Computed values

r²SCAN gives the Sr_Ca defect in CaSi2 [C2/m] (1 in every 12 substituted) a ΔE_sub of 0.27 eV.
GGA-PBE gives the Ti2ZnSi(110) surface [Pmmm] (6.7 Å thick) a work function φ of 4.25 eV.
PET-MAD-S 1.6 (machine-learned potential) predicts that the V_Sn^{0} defect (next to 3 Ge and 1 Sn) in Sn3Ge5 [P3m1] (supercell size: 32 atoms, chemical potential limit: Sn-rich) has a defect formation enthalpy ΔH_f of 0.73 eV.
GGA-PBEsol gives the Sc_Al^{0} defect in Sc2AlN3 [P-3m1] (pure-element reservoirs, 24-atom supercell) a defect formation enthalpy ΔH_f of -1.15 eV.